Mg2Pb4Se5I [No. 10], near pair by r2SCAN => shortest distance between the two I atoms 4.131 Å
Pt6Te7I [No. 8], near pair by r2SCAN => shortest distance between the two I atoms 3.744 Å
Mg2Ag2Ga2Se5I [No. 9], two solute atoms far from each other by r2SCAN => shortest distance between the two I atoms 7.229 Å